DFT results

crystal & space group & method & result \\
\hline
silver rhodium telluride AgRh₂Te₄ & Fd3̄m & r2SCAN+rVV10 & Te 5p orbital occupancy per atom 4.2; barycentre of the filled part of the Te 5p band referenced to the Fermi energy -3.39 eV \\
Sc2HfTiN4 & P2/m & r²SCAN & bulk modulus B0 246 GPa \\
hafnium titanium nitride HfTi₅N₆ & C2/m & r²SCAN & shear modulus G 186 GPa; Young's modulus 458 GPa; Poisson's ratio ν 0.23; D_calc 7.03 g/cc; bulk modulus (K) 287 GPa; elastic anisotropy (universal index) 0.12 \\
Mn-Pd-Au compound Mn₂PdAu₃ & Cmmm & r²SCAN & elastic constant C11 179 GPa; elastic constant C12 101 GPa; elastic constant C13 131 GPa; elastic constant C22 175 GPa; elastic constant C23 121 GPa; elastic constant C33 167 GPa \\